First-principles data

RPBE run on TiGeO₄(100) slab (Cmmm), film thickness 12.8 Å finished: E_vac − E_CBM = 5.79 eV